Calculated properties

MACE-MPA-0 (machine-learned potential) predicts that CdZnO2 [P3m1] (+1% biaxial strain in the (0001) plane) (remark: without LO-TO splitting) has a highest Γ-point phonon frequency of 503 cm⁻¹.
DFT-LDA gives monoclinic HfTa2NbC4 (hafnium tantalum niobium carbide) [Cm] (under biaxial strain of -0.75% in the (001) plane) a theoretical energy band gap of 0.00 eV.
DFT (PBE) gives double perovskite strontium magnesium tungstate [I4/m] (-3% (001) biaxial strain, out-of-plane dimension fixed) an energy difference ΔE with respect to the unstrained lattice of 23.91 meV per atom and a mean in-plane stress σ∥ (positive = tensile) of -10.42 GPa.
HSE06@PBE gives chalcopyrite zinc silicon diarsenide a theoretical energy band gap of 1.75 eV. As measured, it has a band gap of 1.7 eV (chalcopyrite, 298 K).
DFT-LDA gives hexagonal Ti-In-Pb compound Ti6InPb [P-6m2] (-3% (11-20) biaxial strain, out-of-plane dimension fixed) (remark: doubtful) an electronic density of states near the Fermi level (within about 0.2 eV) of 0.815 states/eV per atom.
r2SCAN meta-GGA gives hexagonal YNi4B (yttrium nickel boride) [P6/mmm] a lattice parameter along the a axis of 4.950 angstrom, a c-axis length of 6.883 angstrom, a crystallographic density Dx of 7.607 g cm⁻³, an average distance from each atom to its closest neighbor of 2.236 angstrom, a shortest B–neighbor distance in the first coordination shell of 2.023 angstrom and a maximum first-shell bond length around boron of 2.023 angstrom.
DFT (PBEsol) predicts that defect chalcopyrite mercury selenogallate [I-4] (uniaxial [001] strain of -1.5%) has an average Poisson strain of 0.613 %.
HSEsol gives trigonal HfZrTi2S8 (hafnium zirconium titanium sulfide) [P3m1] (+4.5% (0001) biaxial strain, out-of-plane dimension fixed) a theoretical energy band gap of 0.89 eV.